Simulation summary

formula, space group, case, method, remark, maximum zone-center phonon frequency (no LO-TO splitting) [cm⁻¹]
A15 Nb3Pt, Pm-3n, at 6 GPa, PET-OMat-S (machine-learned potential), without LO-TO splitting, 307